perovskite BiSrO3 by PET-MAD corrected by r2SCAN, by classical dynamics at 300 K → linear thermal expansion at 300 K in dynamics under a potential corrected by DFT 13.6 10⁻⁶/K
NiB (Cmcm), temperature: 1400 by PET-MAD corrected by r2SCAN, by classical dynamics at 300 K → linear thermal expansion at 300 K in dynamics under a potential corrected by DFT 12.0 10⁻⁶/K
cubic FeErF6 (Fm-3m) by PET-OMat corrected by r2SCAN, by classical dynamics at 300 K → linear thermal expansion at 300 K in dynamics under a potential corrected by DFT 7.3 10⁻⁶/K
cubic VHfF6 (Fm-3m) by PET-OMat corrected by r2SCAN, by classical dynamics at 300 K → linear thermal expansion at 300 K in dynamics under a potential corrected by DFT -4.5 10⁻⁶/K